Simulation summary

When the (010) surface of Hf2Se3 (C2/c) (5.6 Å film) is calculated with DFT (PBEsol) (remark: doubtful), the DOS within ~0.2 eV of E_F is 0.610 states/eV per atom.

When an orthorhombic BaGa2Ge2(010) slab (Cmcm, no. 63) (film 10.7 angstroms in thickness) is calculated with r2SCAN meta-GGA, the DOS within ~0.2 eV of E_F is 0.348 states/eV per atom.

We ran rev-vdW-DF2 on BaRh2B2 (I4/mmm) and found that its DOS within ~0.2 eV of E_F is 0.249 states/eV per atom.

When a hexagonal CaLaPt4In2(11-20) slab (P-6m2, no. 187) (film 9.2 angstroms in thickness) is calculated with DFT (PBEsol) (remark: doubtful), the DOS within ~0.2 eV of E_F is 0.434 states/eV per atom.